With r²SCAN, we obtain for RaMg2OsH8 (P42/mmc) a mean Bader basin volume (Ra) of 28.6 Å³, a mean Bader basin volume (Mg) of 6.0 Å³, a mean Bader basin volume (Os) of 20.5 Å³ and a mean Bader basin volume (H) of 9.6 Å³.

Calculations on C12H20MgN2 (P-1) with r²SCAN+rVV10 yield an electron mass (at 10° from [011]) of 4.5 m_e, an electron mass (at 6° from [01−1]) of 7.2 m_e and an electron mass (normal to the bc plane) of 42 m_e.